First-principles data

Q: What does r2SCAN+D4 give for a neutral P-on-Cu antisite (site 2 of 2) in MgCu2P2O8 [P1] (26-atom cell)?
A: The net μ_spin per cell is 0.000 Bohr magnetons and the largest on-site spin moment is 0.703 Bohr magnetons.